Simulation summary

We ran r2SCAN+rVV10 on the (11-20) surface of ferroelectric LiTaO3 (space group R3c) (10.4 Å film) and found that its γ_surf is 1.6 J m⁻².